DFT results

r²SCAN run on trivanadium tetrasulfide (V3S4) (space group P63/m, No. 176), (10-10)-oriented surface, terminated by a half-occupied layer of S, with S and VS beneath and, on the other side, terminated by a half-occupied layer of S, with V beneath finished: average surface energy of the two slab faces = 0.72 J m⁻², azimuthally averaged mean surface stress (tensile > 0) = 0.3 N/m
r²SCAN+rVV10 with HSE06 band edges run on zirconium(IV) sulfide (ZrS2) (space group R-3m, No. 166), O_S, site 6c at 0 0 0.21, in the growth that favours it most finished: ΔH_f (E_F = E_VBM + E_g/2) = 0.69 eV